Simulation summary

selenium vacancy with an added fluorine atom near the interface of amorphous HfO2 on monolayer WSe2, 1.6 Å inside the WSe2 monolayer, measured from interface 1 | TASK (remark: one site in one model; one charge is only metastable; includes a wider rearrangement of the stack; its depth differs with its charge; the same calculation in HSE06 missed its lab check) | energy separation from the monolayer WSe2 VBM up to the (-2/-3) transition level: 1.80 eV
Se vacancy with added F near the interface of h-BN on monolayer WSe2, 1.6 Å inside the WSe2 monolayer, measured from interface 1 | TASK (remark: one site in one model; includes a wider rearrangement of the stack; the same calculation in HSE06 missed its lab check) | energy separation from the monolayer WSe2 VBM up to the (+1/0) transition level: 0.68 eV
an O vacancy near the interface of amorphous Al2O3 on monolayer WSe2, 4.8 Å into the amorphous Al2O3 from interface 1, at a site bonded to 3 Al | TASK (remark: one site in one model; one charge is only metastable; includes a wider rearrangement of the stack; a lower structure may be missing; the same calculation in HSE06 missed its lab check) | energy separation from the monolayer WSe2 VBM up to the (+2/+1) transition level: 1.58 eV